Simulation summary

Formula & System & Method & Remark & Most stable charge state for EF at the valence band maximum of monolayer WSe2 [e] & Thermodynamically stable charge state q at EF = Ec of monolayer WSe2 [e] \\
\hline
O vacancy with added H near the interface of amorphous HfO2 on monolayer WSe2 & d_int = 2.0 Å (in a-HfO2, from interface #1) & HSE06+D3(BJ) & one site in one model; shallow levels aren't counted; the passivant doesn't stay bonded at the defect; a nearby site is lower; a lower state of another sort isn't counted; includes a wider rearrangement of the stack & 3 & 1 \\
Se vacancy near the interface of h-BN on monolayer WSe2 & interface 2, 1.6 Å into the single-layer WSe2, bonded to 3 W & TASK & one site in one model; shallow levels aren't counted & 0.00 & -1 \\